free-standing single-layer hexagonal BN, recoil ejection of N from the surface, kick 25° from the outward normal at a random open azimuth to the N atom, which has 3 N-B bonds to the surface and is outermost, 4.06 nm² cell at 0 K / DFT (r2SCAN) / mean length of its N-B bonds to the surface before the kick 1.44 Å / net Bader charge of the kicked nitrogen atom prior to recoil -2.22 e / average QTAIM charge of the B atoms directly bonded to it before the impulse 2.22 e